Calculated properties

tetragonal Zr5Cu3 in P4/mmm, +1.5% equibiaxial strain in (001)
functional: r2SCAN
cell parameter a: 3.258 Å
lattice parameter c: 14.32 Å
mass density: 7.066 g/cm^3
average nearest-neighbour interatomic distance: 2.849 Å
shortest Zr–X distance (X in the first shell): 2.823 Å
first-shell Zr bond distance (max.): 3.403 Å

tetragonal TaMn3Pd12 in P4/mmm
functional: PBEsol+DMFT
calculated energy gap: 0.00 eV

trigonal W2ReTe4Se2 in P3m1
functional: HSE06
remark: doubtful
total magnetic moment per atom: 0.05 μB per atom

trigonal NiPdAu7 in P-31m
functional: PBEsol
density of states within about 0.4 eV of the Fermi energy: 0.558 states/eV per atom